Computed values

crystal, space group, case, theory, "distance from the Ir atom to its nearest neighbour, F (charge +3) [Å]", displacement of the Ir atom from the lattice site (charge +3) [Å], "distance from the Ir atom to its nearest neighbour, F (charge +2) [Å]", displacement of the Ir atom from the lattice site (charge +2) [Å], "distance from the Ir atom to its nearest neighbour, F (charge +1) [Å]", displacement of the Ir atom from the lattice site (charge +1) [Å]
rutile MgF2, P42/mnm, Ir on Mg's site, DD-RSH-CAM, 1.81, 0.01, 1.89, 0.00, 1.98, 0.00